Relaxed structures from a DFT study of these cases:
- dicarbonyl(cyclopentadienyl)cobalt adsorbed on a full inhibitor layer of (dimethylamino)trimethylsilane (bound by SiMe3(NMe2) + H* → SiC3H9* + C2H7N; 2.8 per nm²) on amorphous SiO2 with 4.1 OH per nm²
- the reaction CoCp(CO)2 → Co(C5H5)(CO)* + CO (CoCp(CO)2 = dicarbonyl(cyclopentadienyl)cobalt) at a full inhibitor layer of (dimethylamino)trimethylsilane (bound by SiMe3(NMe2) + H* → SiC3H9* + C2H7N; 2.8 per nm²) on amorphous SiO2 with 4.1 OH per nm²
- the reaction O-H* + CoCp(CO)2 → O-Co(CO)2* + CpH (CoCp(CO)2 = dicarbonyl(cyclopentadienyl)cobalt) at a full inhibitor layer of (dimethylamino)trimethylsilane (bound by SiMe3(NMe2) + H* → SiC3H9* + C2H7N; 2.8 per nm²) on amorphous SiO2 with 4.1 OH per nm²
- the reaction O-[C3H9Si]* + CoCp(CO)2 → O-Co(CO)2* + [C3H9Si]C5H5 (CoCp(CO)2 = dicarbonyl(cyclopentadienyl)cobalt) at a full inhibitor layer of (dimethylamino)trimethylsilane (bound by SiMe3(NMe2) + H* → SiC3H9* + C2H7N; 2.8 per nm²) on amorphous SiO2 with 4.1 OH per nm²
- dicarbonyl(cyclopentadienyl)cobalt adsorbed on a full inhibitor layer of (dimethylamino)trimethylsilane (bound by SiMe3(NMe2) + H* → SiC3H9* + C2H7N; 2.8 per nm²), less one molecule per cell, on amorphous SiO2 with 4.1 OH per nm²
- the reaction O-H* + CoCp(CO)2 → O-Co(CO)2* + CpH (CoCp(CO)2 = dicarbonyl(cyclopentadienyl)cobalt) at a full inhibitor layer of (dimethylamino)trimethylsilane (bound by SiMe3(NMe2) + H* → SiC3H9* + C2H7N; 2.8 per nm²), less one molecule per cell, on amorphous SiO2 with 4.1 OH per nm²
- the reaction O-[C3H9Si]* + CoCp(CO)2 → O-Co(CO)2* + [C3H9Si]C5H5 (CoCp(CO)2 = dicarbonyl(cyclopentadienyl)cobalt) at a full inhibitor layer of (dimethylamino)trimethylsilane (bound by SiMe3(NMe2) + H* → SiC3H9* + C2H7N; 2.8 per nm²), less one molecule per cell, on amorphous SiO2 with 4.1 OH per nm²
- the reaction CoCp(CO)2 → Co(C5H5)(CO)* + CO (CoCp(CO)2 = dicarbonyl(cyclopentadienyl)cobalt) at a full inhibitor layer of (dimethylamino)trimethylsilane (bound by SiMe3(NMe2) + H* → SiC3H9* + C2H7N; 2.8 per nm²), less one molecule per cell, on amorphous SiO2 with 4.1 OH per nm²

They can include metastable forms and reference structures, such as a clean host or a free molecule. Learned potentials proposed many of the starting structures, and made any amorphous part.

A slab (C19CoH49O62Si33), relaxed in r2SCAN+rVV10 with the first 34 atoms held:
164
Lattice="12.0481 0 0 -0.1842 12.0409 0 0 0 30" pbc="T T F"
H 6.495 8.504 6
H 1.397 2.37 6.221
H 5.891 4.253 6.189
H 11.44 11.547 6.235
O 0.269 11.591 6.618
O 0.771 2.226 6.933
O 8.161 3.645 7.092
H 10.633 4.226 7.212
Si 6.606 3.958 7.436
Si 6.571 8.685 7.449
Si 0.771 0.764 7.654
O 7.192 10.182 7.744
H 2.94 4.14 7.884
Si 9.444 3.98 8.027
O 5.941 2.668 8.148
O 7.549 7.546 8.092
O 5.076 8.57 8.086
O 2.237 0.405 8.21
O 6.488 5.182 8.481
O 9.145 0.083 8.704
O 11.695 0.874 8.784
O 9.067 5.368 8.81
O 3.884 10.753 8.875
O 9.703 2.679 8.951
Si 7.654 6.183 8.968
Si 7.948 10.878 9.001
Si 3.326 0.06 9.346
Si 10.2 1.178 9.301
Si 4.285 9.267 9.312
O 8.806 9.659 9.647
O 2.968 8.441 9.835
O 6.863 11.426 10.101
O 5.329 9.28 10.562
O 2.308 11.819 10.685
Si 3.041 4.308 9.329
O 3.079 5.902 9.495
Si 5.36 2.496 9.635
O 4.466 1.156 9.656
O 4.387 3.723 10.008
O 1.796 3.639 10.119
O 6.646 2.573 10.59
O 7.404 6.397 10.576
Si 2.853 7.034 10.592
O 10.4 1.16 10.902
Si 9.127 9.49 11.244
O 1.397 6.77 11.281
O 10.574 10.116 11.527
Si 1.335 3.359 11.645
O 11.766 3.363 11.576
O 9.067 3.23 11.729
O 4.091 7.089 11.651
Si 7.097 11.551 11.707
Si 7.635 2.452 11.848
O 9.023 7.972 11.789
Si 10.484 2.432 11.915
Si 5.01 8.417 11.942
O 8.054 0.892 11.985
Si 7.722 7.026 12.048
Si 1.955 0.334 12.091
O 8.047 10.321 12.107
O 1.986 1.962 12.162
O 0.24 11.957 12.284
O 6.419 7.888 12.528
O 1.839 4.592 12.62
O 5.822 11.556 12.701
Si 1.237 6.105 12.76
Si 11.329 10.775 12.787
O 4.135 9.34 12.94
O 6.834 2.869 13.161
O 2.649 11.627 13.217
O 8.058 6.019 13.284
O 0.232 9.561 13.302
O 10.748 1.945 13.426
O 11.844 5.921 13.499
O 1.898 7.285 13.686
H 4.122 2.485 13.759
Si 3.392 10.381 13.934
O 10.298 11.428 13.874
Si 1.098 8.604 14.263
Si 5.897 11.667 14.353
Si 10.154 0.891 14.498
O 8.613 3.758 14.65
Si 7.375 2.429 14.666
H 4.469 5.375 14.711
Si 8.562 5.351 14.69
O 8.631 1.306 14.808
C 3.725 2.4 14.772
H 2.729 2.854 14.767
O 2.307 9.533 14.814
O 6.255 1.115 14.869
O 7.038 10.655 14.876
O 4.474 11.065 14.909
H 3.63 1.343 15.008
Si 11.506 6.391 15.03
O 9.928 6.108 15.188
O -0.057 7.957 15.232
H 9.687 9.999 15.613
O 6.447 3.318 15.779
C 4.283 5.099 15.755
H 9.055 8.373 15.807
O 10.925 0.974 15.907
H 3.205 5.183 15.913
H 1.442 11.653 15.895
Si 4.782 3.316 15.983
H 6.956 4.829 15.97
O 7.548 5.641 16.013
O 0.284 5.66 16.236
H 2.876 7.343 16.206
H 6.24 7.861 16.311
C 9.08 9.366 16.264
H 4.774 5.847 16.377
Si 7.369 10.081 16.382
H 5.085 9.188 16.496
H 0.317 10.419 16.468
H 8.99 3.365 16.569
C 0.837 11.34 16.746
C 6.06 8.814 16.817
H 1.315 2.526 16.863
Si 11.852 0.614 17.202
C 2.414 7.544 17.172
H 2.143 8.6 17.19
H 9.593 9.28 17.22
H 8.113 0.271 17.295
C 9.119 3.375 17.65
Si 0.946 6.464 17.562
H 1.522 11.103 17.565
C 7.266 11.498 17.601
H 6.245 11.888 17.621
C 0.663 2.189 17.672
C 4.451 2.654 17.705
H 10.627 5.084 17.67
H 4.927 1.674 17.805
H 3.381 2.505 17.85
H 11.991 2.989 17.845
H 9.701 2.475 17.897
H 10.671 7.305 17.925
H 3.188 7.385 17.927
H 5.995 8.639 17.893
C 9.772 4.632 18.146
Co 7.839 5.56 18.147
H 11.836 8.587 18.144
H 6.985 2.846 18.278
C 11.654 7.529 18.34
C 7.848 3.472 18.443
H 2.235 4.508 18.405
H 10.096 11.126 18.366
H 4.803 3.294 18.517
H 1.263 2.078 18.577
C 6.152 5.82 18.582
C 8.19 7.243 18.596
H 7.534 11.187 18.614
C 10.64 12.033 18.635
C 1.492 5.195 18.811
H 10.094 0.71 19.013
O 5.11 5.943 19.028
O 8.374 8.224 19.147
H 0.676 4.602 19.226
C 9.299 4.94 19.434
H 11.605 7.392 19.424
H 11.312 11.782 19.462
C 8.087 4.209 19.628
H 1.963 5.739 19.636
H 9.735 5.644 20.128
H 7.46 4.245 20.507

A slab (C14CoH43O62Si33), relaxed in r2SCAN+rVV10 with the first 34 atoms held:
153
Lattice="12.0481 0 0 -0.1842 12.0409 0 0 0 30" pbc="T T F"
H 6.495 8.504 6
H 1.397 2.37 6.221
H 5.891 4.253 6.189
H 11.44 11.547 6.235
O 0.269 11.591 6.618
O 0.771 2.226 6.933
O 8.161 3.645 7.092
H 10.633 4.226 7.212
Si 6.606 3.958 7.436
Si 6.571 8.685 7.449
Si 0.771 0.764 7.654
O 7.192 10.182 7.744
H 2.94 4.14 7.884
Si 9.444 3.98 8.027
O 5.941 2.668 8.148
O 7.549 7.546 8.092
O 5.076 8.57 8.086
O 2.237 0.405 8.21
O 6.488 5.182 8.481
O 9.145 0.083 8.704
O 11.695 0.874 8.784
O 9.067 5.368 8.81
O 3.884 10.753 8.875
O 9.703 2.679 8.951
Si 7.654 6.183 8.968
Si 7.948 10.878 9.001
Si 3.326 0.06 9.346
Si 10.2 1.178 9.301
Si 4.285 9.267 9.312
O 8.806 9.659 9.647
O 2.968 8.441 9.835
O 6.863 11.426 10.101
O 5.329 9.28 10.562
O 2.308 11.819 10.685
Si 3.038 4.298 9.331
O 3.07 5.893 9.493
Si 5.366 2.498 9.647
O 4.468 1.157 9.654
O 4.394 3.729 10.002
O 1.81 3.607 10.13
O 7.352 6.424 10.542
Si 2.856 7.03 10.585
O 6.607 2.578 10.669
O 10.385 1.137 10.899
Si 9.139 9.484 11.234
O 1.399 6.778 11.267
O 10.608 10.057 11.508
O 11.76 3.333 11.56
O 4.098 7.087 11.641
O 9.057 3.21 11.742
Si 1.329 3.336 11.654
Si 7.098 11.542 11.713
O 9.014 7.965 11.77
Si 7.62 2.446 11.916
Si 10.475 2.41 11.91
Si 5.006 8.415 11.944
O 8.04 0.883 12.018
Si 7.714 7.02 11.997
Si 1.961 0.313 12.105
O 8.064 10.318 12.1
O 1.978 1.942 12.199
O 0.258 11.894 12.294
O 6.422 7.877 12.537
O 1.813 4.586 12.614
Si 1.218 6.101 12.736
O 5.827 11.527 12.721
Si 11.34 10.714 12.785
O 4.135 9.313 12.977
O 8.098 5.905 13.1
O 2.664 11.608 13.232
O 6.905 2.842 13.289
O 10.753 1.904 13.406
O 11.788 5.956 13.402
O 0.21 9.497 13.354
O 1.9 7.251 13.688
O 10.263 11.364 13.817
Si 3.378 10.359 13.969
Si 1.092 8.543 14.307
Si 5.903 11.638 14.373
Si 10.245 0.823 14.491
Si 8.565 5.294 14.53
H 4.311 3.792 14.618
O 8.711 3.726 14.689
Si 7.519 2.371 14.78
H 9.154 8.495 14.773
O 6.331 1.068 14.912
O 8.749 1.235 14.93
H 3.722 2.163 14.91
H 5.979 7.903 14.945
O 2.285 9.512 14.865
O 7.01 10.559 14.86
O 4.477 11.039 14.937
Si 11.454 6.312 14.967
O 9.853 6.125 15.088
O -0.029 7.84 15.276
C 3.948 3.114 15.396
O 7.308 5.687 15.611
C 9.116 8.984 15.747
H 9.782 9.847 15.694
O 11.224 0.815 15.758
H 3.014 3.53 15.782
H 6.998 4.757 15.901
C 6.028 8.233 15.984
O 6.764 3.174 16.063
O 0.158 5.39 16.06
Si 7.417 9.588 16.098
H 3.133 6.114 16.232
H 5.184 8.904 16.193
H 9.515 8.297 16.496
H 5.655 7.355 16.583
H 1.731 1.836 16.747
Si 5.241 2.91 16.723
H 2.473 7.696 16.666
H 2.019 0.105 16.85
C 2.597 6.668 17.008
H 4.862 0.472 17.086
Co 7.273 6.856 17.148
H 11.743 10.187 17.157
Si 11.709 0.608 17.306
C 1.491 0.94 17.32
Si 0.975 5.85 17.444
H 7.679 11.568 17.442
H 5.233 5.285 17.538
C 5.116 1.333 17.703
C 7.305 10.566 17.677
H 10.673 2.759 17.935
H 1.936 3.61 17.949
H 3.23 6.694 17.901
H 11.686 7.907 17.887
H 10.217 10.611 17.94
C 11.27 10.883 17.855
C 5.121 4.293 17.985
C 8.319 5.769 17.976
H 6.28 10.678 18.036
H 6.064 1.134 18.208
H 1.887 1.058 18.331
H 9.649 1.401 18.379
C 10.684 1.753 18.36
C -0.076 7.017 18.45
H 4.349 1.442 18.475
C 1.304 4.334 18.463
H 4.156 4.278 18.495
O 8.988 5.033 18.536
H 7.912 10.166 18.489
C 6.977 7.631 18.645
H 0.38 3.829 18.744
H 5.898 4.178 18.747
H 11.067 6.523 18.808
H 11.733 10.728 18.834
H 0.48 7.349 19.331
H 11.035 1.814 19.393
H 1.815 4.627 19.385
O 6.732 8.042 19.684

A slab (C12H44O60Si33), relaxed in r2SCAN+rVV10 with the first 34 atoms held:
149
Lattice="12.0481 0 0 -0.1842 12.0409 0 0 0 27.5" pbc="T T F"
H 6.495 8.504 6
H 1.397 2.37 6.221
H 5.891 4.253 6.189
H 11.44 11.547 6.235
O 0.269 11.591 6.618
O 0.771 2.226 6.933
O 8.161 3.645 7.092
H 10.633 4.226 7.212
Si 6.606 3.958 7.436
Si 6.571 8.685 7.449
Si 0.771 0.764 7.654
O 7.192 10.182 7.743
H 2.94 4.14 7.884
Si 9.444 3.98 8.027
O 5.941 2.668 8.148
O 7.549 7.546 8.092
O 5.076 8.57 8.086
O 2.237 0.405 8.21
O 6.488 5.182 8.481
O 9.145 0.083 8.704
O 11.695 0.874 8.784
O 9.067 5.368 8.81
O 3.884 10.753 8.875
O 9.703 2.679 8.951
Si 7.654 6.183 8.968
Si 7.948 10.878 9
Si 3.326 0.06 9.347
Si 10.2 1.178 9.301
Si 4.285 9.267 9.312
O 8.806 9.659 9.647
O 2.968 8.441 9.835
O 6.863 11.426 10.101
O 5.329 9.28 10.562
O 2.308 11.819 10.685
Si 3.006 4.301 9.327
O 3.005 5.896 9.462
O 4.467 1.165 9.662
Si 5.352 2.521 9.654
O 4.373 3.749 9.986
O 1.798 3.589 10.142
O 7.299 6.453 10.516
Si 2.841 7.021 10.579
O 6.544 2.647 10.748
O 10.333 1.102 10.909
Si 9.212 9.497 11.218
O 1.397 6.768 11.285
O 10.682 10.043 11.542
O 11.748 3.261 11.56
O 4.134 7.031 11.578
O 9.043 3.196 11.739
Si 1.316 3.308 11.666
O 9.019 7.976 11.697
Si 7.11 11.491 11.718
Si 10.448 2.377 11.919
Si 7.689 7.084 11.937
Si 4.981 8.392 11.909
Si 7.599 2.48 11.958
Si 2 0.285 12.134
O 7.896 0.896 12.068
O 8.195 10.38 12.096
O 1.993 1.921 12.211
O 0.304 11.861 12.382
O 6.422 7.962 12.517
O 1.735 4.563 12.635
Si 1.178 6.097 12.759
O 5.905 11.241 12.773
O 4.019 9.251 12.869
Si 11.38 10.671 12.862
O 8.017 5.974 13.046
O 2.732 11.587 13.253
O 10.672 1.895 13.434
O 7.05 2.907 13.421
O 11.744 6.045 13.421
O 0.216 9.435 13.431
O 1.933 7.199 13.694
O 10.325 11.36 13.909
Si 3.374 10.263 13.95
Si 1.146 8.479 14.36
Si 5.915 11.363 14.416
Si 10.172 0.814 14.526
H 4.2 3.516 14.602
Si 8.347 6.211 14.628
H 5.102 5.032 14.735
H 6.7 7.706 14.741
O 6.04 0.891 14.782
O 8.616 1.186 14.82
Si 7.213 1.994 14.767
H 1.526 2.129 14.755
O 9.737 7.047 14.752
Si 11.255 6.533 14.92
O 2.341 9.425 14.873
O 4.525 10.747 14.954
O 7.123 10.597 15.138
C 4.525 4.294 15.299
O 7.127 7.048 15.3
H 1.019 11.328 15.307
O 8.632 4.855 15.416
O 0.128 7.802 15.418
H 0.703 3.375 15.689
H 7.944 4.227 15.701
H 3.627 4.793 15.674
C 1.287 2.456 15.771
O 10.914 0.997 15.932
O 6.948 2.953 16.045
O 11.421 5.364 16.002
H 9.423 8.878 16.203
H 2.233 2.692 16.26
H 9.976 10.54 16.401
C 1.003 11.523 16.378
Si 0.359 1.107 16.651
Si 5.529 3.602 16.703
H 2.041 11.507 16.72
C 9.291 9.786 16.79
Si 7.549 10.406 16.754
H 0.475 10.695 16.857
H 4.347 1.43 16.98
H 6.292 8.278 17.092
H 10.107 2.979 17.326
H 8.429 0.692 17.369
H 6.64 5.714 17.381
H 6.682 0.478 17.548
H 5.322 9.691 17.533
C 4.617 2.268 17.627
Si 11.153 5.23 17.641
C 6.326 9.259 17.563
C 7.466 12.03 17.668
H 8.949 4.197 17.838
H 9.425 6.995 17.839
H 9.583 9.573 17.821
C 6.073 4.928 17.883
C 9.967 3.837 17.985
H 1.311 4.127 18.011
H 3.698 2.68 18.054
H 11.039 7.671 18.091
H 1.399 5.876 18.242
H 5.194 5.397 18.335
C 10.404 6.805 18.288
C 0.783 4.99 18.42
C 0.162 1.349 18.485
H 5.216 1.887 18.457
H 6.595 9.118 18.614
H 6.681 4.516 18.691
H 7.593 11.825 18.735
H 11.953 2.358 18.794
H 11.441 0.671 18.866
H 1.105 1.078 18.969
H 10.054 3.492 19.018
H 10.26 6.73 19.369
H 0.702 4.853 19.501

A slab (C19CoH49O62Si33), relaxed in r2SCAN+rVV10 with the first 34 atoms held:
164
Lattice="12.0481 0 0 -0.1842 12.0409 0 0 0 30" pbc="T T F"
H 6.495 8.504 6
H 1.397 2.37 6.221
H 5.891 4.253 6.189
H 11.44 11.547 6.235
O 0.269 11.591 6.618
O 0.771 2.226 6.933
O 8.161 3.645 7.092
H 10.633 4.226 7.212
Si 6.606 3.958 7.436
Si 6.571 8.685 7.449
Si 0.771 0.764 7.654
O 7.192 10.182 7.744
H 2.94 4.14 7.884
Si 9.444 3.98 8.027
O 5.941 2.668 8.148
O 7.549 7.546 8.092
O 5.076 8.57 8.086
O 2.237 0.405 8.21
O 6.488 5.182 8.481
O 9.145 0.083 8.704
O 11.695 0.874 8.784
O 9.067 5.368 8.81
O 3.884 10.753 8.875
O 9.703 2.679 8.951
Si 7.654 6.183 8.968
Si 7.948 10.878 9.001
Si 3.326 0.06 9.346
Si 10.2 1.178 9.301
Si 4.285 9.267 9.312
O 8.806 9.659 9.647
O 2.968 8.441 9.835
O 6.863 11.426 10.101
O 5.329 9.28 10.562
O 2.308 11.819 10.685
Si 3.009 4.306 9.329
O 2.974 5.898 9.485
O 4.462 1.173 9.666
Si 5.351 2.528 9.652
O 4.385 3.767 9.979
O 1.822 3.567 10.148
O 7.299 6.429 10.52
Si 2.817 7.03 10.597
O 6.548 2.665 10.736
O 10.333 1.098 10.907
Si 9.242 9.481 11.211
O 1.372 6.783 11.313
O 11.764 3.271 11.523
O 4.108 7.044 11.599
O 10.733 9.966 11.557
O 9.057 3.202 11.712
Si 1.33 3.309 11.67
O 9.005 7.966 11.689
Si 7.137 11.48 11.719
Si 10.465 2.392 11.891
Si 7.609 2.492 11.936
Si 7.655 7.098 11.933
Si 4.959 8.408 11.914
Si 2.011 0.286 12.138
O 7.873 0.905 12.054
O 8.272 10.416 12.085
O 2.004 1.924 12.233
O 0.307 11.871 12.339
O 6.415 8.016 12.468
O 1.732 4.576 12.636
Si 1.153 6.102 12.788
Si 11.415 10.672 12.849
O 5.981 11.153 12.809
O 3.984 9.247 12.888
O 7.918 6.035 13.109
O 2.724 11.563 13.265
O 10.716 1.925 13.404
O 7.086 2.935 13.403
O 11.744 5.997 13.5
O 0.314 9.511 13.477
O 1.898 7.227 13.71
O 10.35 11.376 13.87
Si 3.396 10.268 13.988
Si 1.142 8.49 14.427
Si 5.983 11.332 14.449
Si 10.214 0.833 14.481
H 4.289 3.033 14.525
H 5.023 4.636 14.62
Si 8.227 6.502 14.647
O 6.097 0.873 14.727
O 8.653 1.184 14.746
Si 7.254 1.993 14.727
O 9.714 7.144 14.673
H 7.304 8.573 14.847
H 1.571 2.602 14.921
Si 11.182 6.564 14.948
H 3.76 6.644 15.032
O 2.384 9.407 14.988
O 4.568 10.75 14.96
H 1.023 11.683 15.03
C 4.473 3.882 15.19
O 7.223 7.662 15.157
O 7.18 10.604 15.246
O 0.062 7.832 15.419
H 3.507 4.301 15.464
H 7.671 4.455 15.638
O 8.195 5.273 15.659
H 0.407 3.606 15.792
O 10.941 1.043 15.883
C 1.136 2.803 15.904
O 6.971 2.925 16.012
O 11.186 5.456 16.101
C 3.699 6.844 16.089
C 1.167 11.829 16.1
H 9.626 9 16.198
H 10.29 10.634 16.202
H 2.235 11.956 16.277
H 1.939 3.169 16.546
H 5.709 7.656 16.493
Si 0.372 1.264 16.608
H 1.623 6.132 16.612
H 0.845 10.92 16.613
Si 5.448 3.308 16.669
C 9.588 9.968 16.697
H 4.506 0.994 16.769
Si 7.86 10.623 16.81
C 2.545 6.602 16.913
C 4.729 7.42 16.856
Co 3.051 8.662 16.879
H 9.986 2.904 17.051
H 8.751 0.973 17.204
C 4.629 1.833 17.454
C 8.027 0.267 17.599
H 7.039 0.726 17.572
H 8.603 3.815 17.631
H 6.388 5.403 17.628
H 8.704 6.813 17.625
Si 10.627 5.225 17.67
H 9.938 9.826 17.724
H 3.63 2.133 17.787
C 9.664 3.642 17.787
H 7.016 8.494 17.791
C 2.996 10.07 17.835
H 5.797 9.777 17.864
C 5.807 4.555 17.989
C 6.863 9.559 17.952
C 9.606 6.677 18.221
C 2.847 7.11 18.191
C 4.19 7.641 18.152
H 10.191 7.597 18.195
H 5.154 1.478 18.342
C 0.144 1.314 18.448
H 0.868 4.503 18.411
H 4.877 4.942 18.413
O 3.05 10.963 18.576
H 8.267 0.104 18.655
H 11.437 0.588 18.757
H 11.895 2.293 18.82
H 9.789 3.195 18.776
H 6.368 4.069 18.793
C 0.066 5.14 18.787
H 1.082 1.032 18.933
H 0.466 6.142 18.933
H 4.699 8.093 18.989
H 7.172 9.79 18.975
H 2.205 7.12 19.055
C 0.219 9.096 19.179
H 9.297 6.516 19.258
O 0.255 10.136 19.614
H 11.813 4.76 19.767

A slab (C18CoH49O61Si33), relaxed in r2SCAN+rVV10 with the first 34 atoms held:
162
Lattice="12.0481 0 0 -0.1842 12.0409 0 0 0 30" pbc="T T F"
H 6.495 8.504 6
H 1.397 2.37 6.221
H 5.891 4.253 6.189
H 11.44 11.547 6.235
O 0.269 11.591 6.618
O 0.771 2.226 6.933
O 8.161 3.645 7.092
H 10.633 4.226 7.212
Si 6.606 3.958 7.436
Si 6.571 8.685 7.449
Si 0.771 0.764 7.654
O 7.192 10.182 7.744
H 2.94 4.14 7.884
Si 9.444 3.98 8.027
O 5.941 2.668 8.148
O 7.549 7.546 8.092
O 5.076 8.57 8.086
O 2.237 0.405 8.21
O 6.488 5.182 8.481
O 9.145 0.083 8.704
O 11.695 0.874 8.784
O 9.067 5.368 8.81
O 3.884 10.753 8.875
O 9.703 2.679 8.951
Si 7.654 6.183 8.968
Si 7.948 10.878 9.001
Si 3.326 0.06 9.346
Si 10.2 1.178 9.301
Si 4.285 9.267 9.312
O 8.806 9.659 9.647
O 2.968 8.441 9.835
O 6.863 11.426 10.101
O 5.329 9.28 10.562
O 2.308 11.819 10.685
Si 3.009 4.306 9.329
O 2.975 5.898 9.483
O 4.462 1.173 9.665
Si 5.35 2.528 9.651
O 4.384 3.767 9.979
O 1.821 3.568 10.147
O 7.303 6.428 10.522
Si 2.818 7.03 10.596
O 6.548 2.665 10.734
O 10.333 1.1 10.907
Si 9.241 9.482 11.211
O 1.372 6.783 11.31
O 11.763 3.273 11.522
O 4.109 7.043 11.598
O 10.732 9.971 11.558
O 9.054 3.204 11.711
Si 1.33 3.31 11.67
O 9.007 7.966 11.691
Si 7.136 11.48 11.719
Si 10.464 2.394 11.89
Si 7.607 2.493 11.935
Si 7.657 7.098 11.936
Si 4.96 8.407 11.913
Si 2.013 0.287 12.137
O 7.873 0.906 12.053
O 8.27 10.415 12.086
O 2.004 1.925 12.233
O 0.31 11.871 12.343
O 6.416 8.015 12.468
O 1.731 4.576 12.636
Si 1.153 6.103 12.786
O 5.981 11.155 12.812
O 3.986 9.247 12.887
Si 11.413 10.675 12.851
O 7.917 6.038 13.116
O 2.733 11.566 13.261
O 10.713 1.93 13.403
O 7.079 2.937 13.4
O 11.741 5.997 13.494
O 0.306 9.509 13.48
O 1.895 7.228 13.709
O 10.347 11.383 13.87
Si 3.398 10.269 13.986
Si 1.139 8.49 14.428
Si 10.206 0.839 14.479
H 4.273 3.03 14.51
Si 5.982 11.334 14.453
H 5.009 4.632 14.607
O 6.091 0.875 14.73
O 8.645 1.191 14.743
Si 7.245 1.998 14.726
Si 8.222 6.505 14.656
O 9.713 7.137 14.681
H 7.302 8.576 14.845
H 1.564 2.599 14.934
Si 11.183 6.558 14.945
H 3.759 6.653 15.049
O 2.382 9.41 14.981
O 4.57 10.746 14.962
H 1.028 11.74 14.969
C 4.457 3.879 15.176
O 7.222 7.668 15.164
O 7.182 10.611 15.251
H 3.491 4.3 15.449
O 0.059 7.827 15.418
H 7.666 4.462 15.655
O 8.187 5.282 15.675
H 0.415 3.608 15.817
O 10.925 1.057 15.885
C 1.135 2.797 15.921
O 6.958 2.932 16.009
C 1.142 11.826 16.049
O 11.2 5.443 16.094
C 3.689 6.862 16.104
H 9.631 9.009 16.186
H 10.29 10.643 16.191
H 2.208 11.915 16.263
H 5.681 7.724 16.499
H 0.779 10.903 16.506
Si 0.362 1.252 16.602
H 1.946 3.149 16.561
H 1.638 6.091 16.628
Si 5.43 3.311 16.658
C 9.595 9.974 16.691
H 4.483 0.996 16.766
Si 7.867 10.628 16.812
C 2.544 6.593 16.926
C 4.707 7.474 16.867
Co 2.987 8.667 16.88
H 9.9 2.94 17.038
H 8.758 0.978 17.202
C 4.619 1.834 17.451
C 8.034 0.273 17.599
H 7.046 0.733 17.569
H 6.354 5.416 17.606
H 8.85 6.926 17.641
H 8.574 3.897 17.677
Si 10.664 5.215 17.67
H 9.959 9.827 17.713
H 3.627 2.137 17.802
C 9.631 3.677 17.796
H 7.023 8.5 17.801
H 5.808 9.785 17.879
C 2.736 10.018 17.884
C 5.772 4.57 17.971
C 6.875 9.566 17.96
C 9.738 6.723 18.241
C 2.83 7.132 18.196
H 10.381 7.606 18.221
C 4.165 7.691 18.158
H 5.161 1.478 18.329
C 0.14 1.247 18.443
H 0.851 4.325 18.385
H 4.836 4.961 18.377
H 8.274 0.114 18.655
H 11.551 0.409 18.737
O 2.644 10.868 18.672
H 11.748 2.164 18.833
H 9.769 3.21 18.773
H 6.323 4.096 18.789
C 0.107 5.025 18.768
H 1.111 1.098 18.923
H 0.596 5.985 18.921
H 4.659 8.162 18.994
H 7.192 9.797 18.981
H 2.19 7.147 19.063
H 9.413 6.576 19.275
H 11.831 4.664 19.748
